First-principles data

Calculations on ScOCl in Cmcm with r2SCAN+rVV10 yield a density of 2.74 g/cm³, an energy above competing phases of 27 meV/atom and a cohesive energy of 6.11 eV/atom.

Calculations on CsLiHfSe3 in Cmcm with r²SCAN yield an electronic permittivity of 6.12, a lowest optical vibration at Γ of 33 cm⁻¹ and a highest vibration at Γ, with the longitudinal shift of 455 cm⁻¹.

Calculations on MoSiP in C2/m with r²SCAN yield a formation energy of -0.36 eV per atom.

Calculations on CeMg2Si2-type Pd2BaAs2 with r²SCAN yield a volume of 22.3 Å³ per atom.